Simulation summary

According to r2SCAN, Ga1 Hf1 Pt2 (space group P63/mmc, No. 194) has a L* value of 67, a CIE a* of 7, a b* value of -3 and a CIE 1976 a,b chroma of 7. At the r2SCAN level, CsZnPO4 (space group Pna21) shows a mass density of 4.14 g cm⁻³. According to r2SCAN, Ho2 Re3 Si5 (space group P4/mnc, No. 128) has a plasma frequency ω_p of 2.02 eV, an rms electron group velocity at E_F of 2.66 ×10⁵ m/s, an interconnect figure of merit ρλ of 35.1 ×10⁻¹⁶ Ω m², a plasma frequency along the direction where it is lowest of 1.24 eV, a maximum Drude plasma frequency of 3.02 eV and a ρ × λ (best axis) of 16.9 ×10⁻¹⁶ Ω m². At the r2SCAN level, In1 Pd2 Sc2 (space group P4/mbm, No. 127) shows a maximum ρλ over the transport axes of 28.1 ×10⁻¹⁶ Ω m². According to r2SCAN, Mn2 Ni1 Rh9 (space group P4/mmm, No. 123) has a maximum ρλ over the transport axes of 12.5 ×10⁻¹⁶ Ω m² and a transport spin polarization of 11 %. According to r2SCAN, F8 K2 La1 Tl1 (space group P2/m, No. 10) has a calculated minimum direct band gap of 3.77 eV and a calculated band gap with SOC of 3.62 eV. According to HSE06, Mo2 O7 Sm2 (space group I41/a, No. 88) (remark: 4f levels left out) has a calculated minimum direct band gap of 1.37 eV. At the r2SCAN shifted to the HSE06 gap level, Ba2 F7 Y1 (space group P21/c, No. 14) shows an E_onset (direct absorption, α = 1/μm) of 9.30 eV, a calculated offset of the absorption onset above the band gap of 0.09 eV, an E_onset (direct absorption, α = 10/μm) of 10.12 eV, a direct contribution to the absorption coefficient at 589 nm of 0.00 per μm and an ideal PCE at 0.5 μm absorber thickness (direct transitions only) of 0.0 %. At the r2SCAN level, V5Sb (space group Cmmm) shows an EFG V_zz (Sb) of -4.17 ×10²¹ V/m², an EFG asymmetry parameter η at the Sb site of 0.53, a magnitude of the Sb quadrupole coupling constant of 54.8 MHz and a highest ν_NQR(Sb) of 15.6 MHz. According to r2SCAN, F6 Mg1 Na1 Tl1 (space group P42nm, No. 102) has an EFG V_zz (Na) of 0.57 ×10²¹ V/m², an EFG asymmetry parameter η at the Na site of 0.74, a magnitude of the Na quadrupole coupling constant of 1.44 MHz, a highest ν_NQR(Na) of 0.784 MHz, an EFG V_zz (Tl) of 9.50 ×10²¹ V/m² and an EFG asymmetry parameter η at the Tl site of 0.66. According to r2SCAN, Cs3Pu(PO4)2 (space group C2/m) has a magnitude of m_s(Pu) with SOC of 4.28 Bohr magnetons and a spin contribution to the total magnetic moment with SOC of 4.86 μB per formula unit. At the r2SCAN level, Ir1 Ni3 Zn4 (space group Pmmm, No. 47) shows a maximum ρλ over the transport axes of 19.1 ×10⁻¹⁶ Ω m². At the r2SCAN+U level, Fe1 O8 P2 V1 (space group P21/m, No. 11) shows an E_f of -2.36 eV per atom. According to r2SCAN shifted to the HSE06 gap, Ca1 F1 N1 Sr1 (space group R3m, No. 160) has a refractive index perpendicular to the c axis at 589 nm of 2.16 and a refractive index at 589 nm for light polarized along c of 2.15. According to r2SCAN, As1 Ni1 Zr2 (space group Amm2, No. 38) has a Zr 4d contribution to N(E_F) in states per eV per Zr atom of 0.96, a Ni 3d contribution to N(E_F) in states per eV per Ni atom of 0.65, an As 4s contribution to N(E_F) in states per eV per As atom of 0.010 and an As 4p contribution to N(E_F) in states per eV per As atom of 0.045. According to r2SCAN+rVV10, Br6 Hf1 Na1 Rb1 (space group P-31c, No. 163) has an average QTAIM atomic volume of Rb of 29.4 Å³, an average QTAIM atomic volume of Na of 9.5 Å³, an average QTAIM atomic volume of Hf of 12.5 Å³ and an average QTAIM atomic volume of Br of 42.7 Å³. At the r2SCAN+rVV10 shifted to the HSE06 gap level, C19H18O2 (space group Cc) shows an E_onset (direct absorption, α = 1/μm) of 3.93 eV, a calculated offset of the absorption onset above the band gap of 0.04 eV, an E_onset (direct absorption, α = 10/μm) of 3.98 eV, a direct contribution to the absorption coefficient at 589 nm of 0.00 per μm and an ideal PCE at 0.5 μm absorber thickness (direct transitions only) of 0.1 %. At the r2SCAN+U level, Ce1 O8 Pu1 Y2 (space group Pmmm, No. 47) shows an EFG V_zz (Y) of 3.04 ×10²¹ V/m² and an EFG asymmetry parameter η at the Y site of 0.20. At the r2SCAN level, the 99Ru Mössbauer effect in Ni3 Ru1 Sc2 (space group R-3m, No. 166) shows a ruthenium isomer shift referenced to metallic ruthenium of 0.18 mm/s, a Ru Mössbauer quadrupole coupling constant e²qQ of -0.58 mm/s, an EFG V_zz (Ru) of -7.51 ×10²¹ V/m² and an EFG asymmetry parameter η at the Ru site of 0.00. At the r2SCAN level, NP-LaPtSn shows an average QTAIM atomic volume of La of 22.0 Å³, an average QTAIM atomic volume of Pt of 27.6 Å³ and an average QTAIM atomic volume of Sn of 23.0 Å³. At the r2SCAN level, Ca1 Ge2 Nb1 O7 (space group C2, No. 5) shows an elastic constant C46 of 28.3 GPa. According to r2SCAN+rVV10, Ga2I3 (space group P21/c) has a modulus of rigidity (G) of 6.9 GPa, a tensile modulus of 17.5 GPa, a Poisson ratio (ν) of 0.27, a mass density of 4.70 g cm⁻³, a bulk modulus of 12.5 GPa and an elastic anisotropy index Aᵁ of 0.60. At the r2SCAN level, Ca1 Cl3 H4 N1 (space group Pmc21, No. 26) shows a magnitude of the N quadrupole coupling constant of 0.108 MHz and a highest ν_NQR(N) of 0.108 MHz. According to r2SCAN, Cr3 Hf2 Ir1 (space group P63/mmc, No. 194) has a spin contribution to the total magnetic moment with SOC of 1.61 μB per formula unit.